DFT results

According to r²SCAN, Cs5Au3F (I4/mcm) has a cell volume per atom of 41.2 Å^3/atom.
According to r²SCAN+rVV10, La7ReBr12 (R-3, #148) has a cell volume per atom of 35.9 Å^3/atom.
According to r²SCAN, DyBe13 (Fm-3c) has a cell volume per atom of 9.4 Å^3/atom.
According to r²SCAN, La2PdCu (P21/m) has a cell volume per atom of 25.5 Å^3/atom.
At the r²SCAN level, ScRu2B3 (Cmcm, #63) shows a cell volume per atom of 10.5 Å^3/atom.
At the r²SCAN level, MgScHfS4 (Imma, #74) shows a cell volume per atom of 21.4 Å^3/atom.
According to r²SCAN, SrAg2S2 (I41/amd, #141) has a cell volume per atom of 23.9 Å^3/atom.
According to r²SCAN, Sr2Pt3 (Immm, #71) has a cell volume per atom of 23.1 Å^3/atom.
According to r²SCAN, LaNiRhAsP (P4/nmm, #129) has a cell volume per atom of 16.8 Å^3/atom.
At the r²SCAN level, LaRhPtGa2 (P4/nmm, #129) shows a cell volume per atom of 19.1 Å^3/atom.
According to r²SCAN, Na3NdSm2S6 (C2/m, #12) has a cell volume per atom of 24.0 Å^3/atom.
At the r²SCAN level, CrRu6Ir2 (C2/m, #12) shows a cell volume per atom of 13.6 Å^3/atom.
At the r²SCAN level, Fe3RuPt12 (P4/mmm, #123) shows a cell volume per atom of 14.8 Å^3/atom.
At the r²SCAN level, Fe2RhPt (I4/mmm, #139) shows a cell volume per atom of 13.5 Å^3/atom.
At the r²SCAN level, Ni5As (C2/m, #12) shows a cell volume per atom of 11.1 Å^3/atom.
At the r²SCAN level, Cs2Pa3IrO12 (C2/m) shows a cell volume per atom of 19.4 Å^3/atom.